Computed values

Q: What does HSE06 hybrid DFT give for PdIn2SnBi (P3m1, trigonal) (on the lattice of CuIn2SnBi)?
A: The computed electronic band gap is 0.00 eV.

Q: What does HSE06 hybrid DFT give for Cr2Sn (I4/mmm)?
A: The computed electronic band gap is 0.00 eV.

Task: estimate the HSE06 hybrid DFT result for MoTaN (P4/nmm) (on the lattice of ZrTaN).
Answer: computed electronic band gap 0.00 eV

Task: estimate the WC result for MnNi2 (Fd-3m, cubic) (remark: not the ground state).
Answer: computed electronic band gap 0.00 eV

Q: What does r²SCAN+rVV10 give for FePd2Cu (P4/mmm, tetragonal) (-1.5% uniaxial strain along [001])?
A: The computed electronic band gap is 0.00 eV.

Task: estimate the r²SCAN+rVV10 result for PbSnSSe (P2/m, monoclinic) (-1.5% uniaxial strain along [100], other dimensions held).
Answer: computed electronic band gap 0.00 eV

Q: What does HSE06 hybrid DFT give for tetragonal BaO2?
A: The computed electronic band gap is 3.75 eV.

Task: estimate the r2SCAN meta-GGA result for Ti4AsInN2 (P-6m2, hexagonal) (on the lattice of Ti4AuInN2).
Answer: computed electronic band gap 0.00 eV

Q: What does HSE06 hybrid DFT give for CoSnCl5F (P1, triclinic) (at 0.5 GPa)?
A: The computed electronic band gap is 3.46 eV.

Q: What does HSE06 hybrid DFT give for ZrCuNi3Ga (R3m, rhombohedral)?
A: The computed electronic band gap is 0.00 eV.

Q: What does HSE06 hybrid DFT give for CaIrGaSi (R3m, rhombohedral)?
A: The computed electronic band gap is 0.00 eV.

Q: What does rMS-RPBEl give for inverse perovskite Er3InN?
A: The computed electronic band gap is 0.00 eV.

Task: estimate the HSEsol result for Mg2ZnO3 (I4/mmm, tetragonal) (-0.8% uniaxial strain along [001]).
Answer: computed electronic band gap 4.24 eV

Q: What does HSE06 hybrid DFT give for SnTaNbSO5 (Cm, monoclinic)?
A: The computed electronic band gap is 2.92 eV.

Q: What does HSE06@PBE give for Ba2PCl (R-3m, rhombohedral)?
A: The computed electronic band gap is 1.82 eV.

Q: What does rMGGAC give for MgAs2O6 (P-31m, trigonal) (-2.4% uniaxial strain along [11-20])?
A: The computed electronic band gap is 4.76 eV.

Q: What does HSE06 hybrid DFT give for ZnAl6SiN8 (P-42m)?
A: The computed electronic band gap is 3.75 eV.

Task: estimate the HSE06 hybrid DFT result for LaInSe2 (R3m).
Answer: computed electronic band gap 1.72 eV

Task: estimate the HSE06+D3(BJ) result for In3GaSe4 (R3m, rhombohedral) (+3% biaxial strain in the (0001) plane).
Answer: computed electronic band gap 0.49 eV

Task: estimate the HSE06 hybrid DFT result for Zr5Hg (P4/mmm) (on the lattice of Zr5Zn).
Answer: computed electronic band gap 0.00 eV

Task: estimate the DFT-LDA result for HfCoP (P-62m, hexagonal) (on the lattice of NbCoP).
Answer: computed electronic band gap 0.00 eV

Q: What does HSE06 hybrid DFT give for Pb2ZrTiO6 (Cm) (-1.5% biaxial strain in the (010) plane)?
A: The computed electronic band gap is 3.70 eV.

Task: estimate the HSE06 hybrid DFT result for γ-TiCu (-1.2% biaxial strain in the (100) plane).
Answer: computed electronic band gap 0.00 eV

Task: estimate the DFT-LDA result for PdPbCl6 (R-3m, rhombohedral).
Answer: computed electronic band gap 0.62 eV